Simulation summary

Formula	Theory	Remark	log10 k_des(200 °C) in s⁻¹	log10 k_des(300 °C) in s⁻¹	log10 k_des(400 °C) in s⁻¹
Mo(110) with adsorbed MoO2	detailed balance with unit sticking on optB88-vdW//rev-vdW-DF2	the same calculation in rev-vdW-DF2 missed its lab check on binding energies; some starts fell apart, so it may be short-lived	-47.6	-36.1	-28.0